{"compound": "Hf4SnC3", "space_group": "P6_3/mmc", "method": "r²SCAN", "reflectance at 589 nm [%]": 50.95, "refractive index at 589 nm": 3.191, "extinction coefficient at 589 nm": 2.909, "refractive index at 193 nm": 1.692, "extinction coefficient at 193 nm": 1.859}